Computed values

When a neutral Al vacancy (site 1 of 2) in GaAl2N3 (space group Cmc21) (48-atom cell) is calculated with DFT-r2SCAN, the total spin moment m_s of the cell is 3 μB and the largest on-site spin moment is 0.494 μB.
When a neutral V_Bi center in mullite-type Bi2Al4O9 (30-atom simulation cell) is calculated with DFT-PBEsol, the total spin moment m_s of the cell is 1.007 μB and the largest on-site spin moment is 0.394 μB.
When a neutral V_Al center (site 1 of 3) in ordered ZnIn0.5Al1.5O4 (space group P1) (28-atom simulation cell) is calculated with DFT (LDA), the total spin moment m_s of the cell is 3 μB and the largest on-site spin moment is 0.314 μB.
We ran DFT-PBEsol on a neutral Li_i center in ordered Mg0.8Zn0.2O (space group R-3m) (40-atom simulation cell) (remark: doubtful) and found that its total spin moment m_s of the cell is 0.123 μB and its largest on-site spin moment is 0.012 μB.
We ran DFT-PBE on N substituting for O (site 3 of 5) in Zn2VAsO7 (space group Cm) (1 in 21) and found that its total spin moment m_s of the cell is 1 μB and its largest on-site spin moment is 0.843 μB.
We ran AM05 on Bi substituting for Ge in HfGeO4 (space group I41/a) (1 in 4) (remark: doubtful: the moment doesn't fit the electron count, so bands are partly filled on this k-mesh) and found that its total spin moment m_s of the cell is 0.780 μB and its largest on-site spin moment is 0.129 μB.
When a neutral V_Al center in ordered In0.5Al0.5N (space group P3m1) (36-atom simulation cell) is calculated with DFT-PBEsol (remark: doubtful: the moment doesn't fit the electron count, so bands are partly filled on this k-mesh), the total spin moment m_s of the cell is 2.833 μB and the largest on-site spin moment is 0.445 μB.
When a neutral V_Ge center in ordered Ge0.125Si0.875 (space group Pm) (32-atom simulation cell) is calculated with DFT-r2SCAN (remark: doubtful), the total spin moment m_s of the cell is 2.003 μB.
We ran DFT (LDA) on a neutral V_In center (next to 3 As and 1 P) in ordered In0.6Ga0.4P0.2As0.8 (space group Cm) (30-atom simulation cell) (remark: doubtful: the moment doesn't fit the electron count, so bands are partly filled on this k-mesh) and found that its total spin moment m_s of the cell is 0.682 μB and its largest on-site spin moment is 0.061 μB.
When an Al_Mg center (next to 6 Se) in Mg3SSe2 (space group P-3m1) (Al doping level: 16.7%) is calculated with DFT-r2SCAN (remark: doubtful), the total spin moment m_s of the cell is 0.344 μB and the largest on-site spin moment is 0.088 μB.
When As substituting for S in a sheet of GaS (1 in 18) is calculated with HSE06@PBE (remark: doubtful), the total spin moment m_s of the cell is 1 μB.
We ran HSE03 on P substituting for Ge (next to 4 Si) in SnSiGe2 (space group P3m1) (1 in 16) (remark: doubtful) and found that its total spin moment m_s of the cell is 0.013 μB and its largest on-site spin moment is 0.003 μB.